Formula, Space group, System, Functional, Remark, Result, measured
Be13Zn4S16, "C2, monoclinic", -, HSE06, -, theoretical smallest valence-to-conduction band separation at the same k-point 2.67 eV, -
Mg3Sb2, "I4_1/acd, tetragonal", -, HSE06, -, theoretical smallest valence-to-conduction band separation at the same k-point 1.74 eV, -
GaAsSe4, I-4, -, HSE06, -, theoretical smallest valence-to-conduction band separation at the same k-point 2.18 eV, -
PbTe2, Pa-3, -, HSE06, -, theoretical smallest valence-to-conduction band separation at the same k-point 1.09 eV, -
CdK2Br2Cl2, "Ama2, orthorhombic", -, HSE06, -, theoretical smallest valence-to-conduction band separation at the same k-point 4.96 eV, -
UPb2BaRb2O9, "P-3c1, trigonal", -, HSE06, -, theoretical smallest valence-to-conduction band separation at the same k-point 2.05 eV; density 7.88 g cm⁻³; energy relative to competing phases 48 meV atom⁻¹, -
In2SiCl6, "Fm-3m, cubic", -, HSE06, -, theoretical smallest valence-to-conduction band separation at the same k-point 3.76 eV; theoretical band-gap energy (incl. SOC) 2.93 eV, -
BaGeAs2, "I-42d, tetragonal", -, HSE06+D3, -, theoretical smallest valence-to-conduction band separation at the same k-point 0.83 eV; theoretical band-gap energy (incl. SOC) 0.46 eV; density 5.60 g cm⁻³; energy relative to competing phases 45 meV atom⁻¹, -
Ir7SnCuBi4Se11, "R3, rhombohedral", -, HSE06, -, theoretical smallest valence-to-conduction band separation at the same k-point 1.36 eV, -
Ge2As2S7, "Fdd2, orthorhombic", -, HSE06, -, theoretical smallest valence-to-conduction band separation at the same k-point 3.40 eV, -
SnAuPtSc2Sb, "Pmm2, orthorhombic", -, HSE06, -, theoretical smallest valence-to-conduction band separation at the same k-point 0.49 eV; density 9.13 g cm⁻³, -
tetrarooseveltite (BiAsO4), -, -, HSE06, -, theoretical smallest valence-to-conduction band separation at the same k-point 4.55 eV; theoretical band-gap energy (incl. SOC) 3.84 eV, -
LaSiBO5, P31, -, HSE06, -, theoretical smallest valence-to-conduction band separation at the same k-point 7.18 eV, -
LiAlTe2, I-42d, -, HSE06, -, theoretical smallest valence-to-conduction band separation at the same k-point 3.08 eV; theoretical band-gap energy (incl. SOC) 2.84 eV, -
HgSi2O5, "P-1, triclinic", -, r²SCAN0, -, theoretical smallest valence-to-conduction band separation at the same k-point 6.36 eV; density 4.63 g cm⁻³; energy relative to competing phases 26 meV atom⁻¹, -
γ-GeTe, -, -, HSE06, -, theoretical smallest valence-to-conduction band separation at the same k-point 0.59 eV, -
Ta4AlGd3O12, "Pm, monoclinic", -, HSE06, -, theoretical smallest valence-to-conduction band separation at the same k-point 1.81 eV; theoretical band-gap energy (incl. SOC) 1.82 eV; density 9.54 g cm⁻³; energy relative to competing phases 106 meV atom⁻¹, -
Dy2O2S, P-3m1, -, HSE06, 4f levels left out, theoretical smallest valence-to-conduction band separation at the same k-point 4.35 eV, -
TiRhSbO6, "P4_2nm, tetragonal", -, HSE06, -, theoretical smallest valence-to-conduction band separation at the same k-point 2.84 eV, -
La3Ge6N11, P4bm, -, HSE06, -, theoretical smallest valence-to-conduction band separation at the same k-point 4.28 eV, -
Sc2Ge2O7, "P4_32_12, tetragonal", -, HSE06, -, theoretical smallest valence-to-conduction band separation at the same k-point 5.97 eV, -
BeRuSi, "Fdd2, orthorhombic", -, HSE06, -, theoretical smallest valence-to-conduction band separation at the same k-point 2.01 eV; theoretical band-gap energy (incl. SOC) 1.30 eV, -
ordered Cs0.5Li0.5BeI3, "P1, triclinic", -, r²SCAN+rVV10, -, theoretical smallest valence-to-conduction band separation at the same k-point 4.54 eV, -
Ag3InGa2Se6, I-4, -, HSE06, -, theoretical smallest valence-to-conduction band separation at the same k-point 1.26 eV, -
Ta2CaO6, "P-31m, trigonal", -, PBE0, -, theoretical smallest valence-to-conduction band separation at the same k-point 6.70 eV; theoretical band-gap energy (incl. SOC) 6.67 eV; density 6.86 g cm⁻³; energy relative to competing phases 31 meV atom⁻¹, Ta2CaO6 (phase not stated): band gap 4.0 eV
Ga4CdON4, "R3m, rhombohedral", non-spin-polarized, r²SCAN, -, theoretical smallest valence-to-conduction band separation at the same k-point 1.69 eV, -
PdSm2BaO5, "P4/mbm, tetragonal", -, HSE06, 4f levels left out, theoretical smallest valence-to-conduction band separation at the same k-point 4.13 eV, -
IrLaO3, "Cmcm, orthorhombic", -, r²SCAN, -, theoretical smallest valence-to-conduction band separation at the same k-point 1.01 eV, -
calcite-type ScBO3, -, -, HSE06, -, theoretical smallest valence-to-conduction band separation at the same k-point 6.34 eV, -
SiC, "Pbam, orthorhombic", -, HSE06, -, theoretical smallest valence-to-conduction band separation at the same k-point 3.75 eV; density 3.18 g cm⁻³; energy relative to competing phases 58 meV atom⁻¹, "SiC (3C, F-43m): smallest direct gap 5.8 eV (X5v-X1c critical point transition, assigned with band calculation, reflectivity); SiC (alpha, wurtzite, P63mc): density 3.21 g/cm³ (300 K)"
CaGe3Se4, "R3m, rhombohedral", -, B3LYP, -, theoretical smallest valence-to-conduction band separation at the same k-point 1.92 eV; theoretical band-gap energy (incl. SOC) 1.76 eV; density 4.45 g cm⁻³; energy relative to competing phases 43 meV atom⁻¹, -
AlInO3, "Pna2_1, orthorhombic", -, HSE06, -, theoretical smallest valence-to-conduction band separation at the same k-point 4.14 eV; theoretical band-gap energy (incl. SOC) 4.12 eV, -